InGa4N2As3 in R3m was studied in DFT-PBEsol, where its bulk elastic modulus equals 86 GPa.

ordered Ba0.5Sr0.5Ru2GeAs0.5P0.5 in Amm2 was studied in DFT-HSE06, where its bulk elastic modulus equals 76 GPa.

PtNiSi in P42/mmc was studied in DFT (LDA), where its bulk elastic modulus equals 217 GPa.

Within DFT-PBEsol, TiRuCu in I4mm is found to have a bulk elastic modulus of 195 GPa.